formula	space group	functional	result
C16H12I2N4	No. 14	r2SCAN+rVV10	distance to the convex hull 347 meV per atom; atomisation energy per atom 4.99 eV atom⁻¹; theoretical density 2.16 g/cm3; formation energy per atom including spin-orbit coupling 0.112 eV atom⁻¹
Fe2IrBr8	No. 8	r2SCAN+U+rVV10	heat of formation -0.51 eV atom⁻¹